Simulation summary

r2SCAN+rVV10 gives neutral Vac_{Cu} (site 3 of 3) in orthorhombic Ni4Cu3Al in Pmm2 (32 atoms/cell) a density of states N(E) averaged over approximately EF ± 0.4 eV of 0.771 states/eV per atom. HSE06 predicts that a (001)-oriented monoclinic Au3Ag6In2 surface in C2/m (10.1 Å thin film) has a calculated VBM–CBM gap of 0.00 eV. PBEsol gives tetragonal BaIn4Bi2 in P42/mnm a mean atomic volume of 31.5 A^3/atom. r²SCAN gives Ru_{Ta} (6-fold site) in hexagonal tantalum(III) nitride (TaN) in P-62m (1 of 18 replaced) a unit-cell parameter a of 5.228 Å, a unit-cell parameter c of 2.910 Å and a change in average atomic volume of 0.532 %. r²SCAN gives neutral Vac_{Zr} (site 1 of 2) in tetragonal Zr3Pd4Sb4 in I-42m (33 atoms per supercell, pure elements as reference) a defect formation energy of 4.24 eV. HSE06 gives Si substituting for Ga (site 2 of 3) in MgLa2Zn3Ga4 in C222 (1 in 12) a substitutional energy of 0.38 eV. rSCAN gives Sb_{S} (site 1 of 3) in orpiment (arsenious sulfide) (1 of 24 replaced) a calculated largest spacing between adjacent energy levels near the Fermi level of 0.764 eV and a calculated highest occupied to lowest unoccupied eigenvalue gap of 0.672 eV. In the lab, undoped As2S3 (monoclinic, P21/c) shows a band gap of 2.5 eV. MACE-MPA-0 (machine-learned potential) predicts that hexagonal Ti3Fe3AsP2 in P-62m has an elastic modulus C44 of 90.17 GPa, a maximum zone-centre vibrational frequency of the computational cell of 377.4 cm⁻¹, a ΔH_mix relative to TiFeP (P-62m) and TiFeAs (P-62m) of 8.102 meV/atom, a Poisson's ratio (Hill) of 0.301, a longitudinal sound velocity vl (polycrystalline) of 6.867 km/s and a vt (polycrystal) of 3.667 km/s. r²SCAN predicts that Au_{Pt} in tetragonal HfCoPt2 in P4/mmm (Au doping level: 25%) has a density of states N(E) averaged over approximately EF ± 0.4 eV of 0.346 states/eV per atom, a spin polarization around the Fermi energy of -64.96 %, a net spin magnetisation per cell of 0.874 μB and a maximum atom-resolved spin moment of 0.781 μB. r2SCAN+D4 gives Cs substituting for Ba (14-fold site) in Ba5P4 in Cmce (1 in 20) a substitutional energy of 1.85 eV. PET-OMat-S (machine-learned potential) predicts that neutral Vac_{Ni} (12-fold site) in tetragonal ZrNi5As in P4/mmm (28 atoms per supercell, pure elements as reference) has a defect formation energy of 1.57 eV. r2SCAN-L gives Hf3ZrTi2N4 in Cm a density of states N(E) averaged over approximately EF ± 0.4 eV of 0.436 states/eV per atom.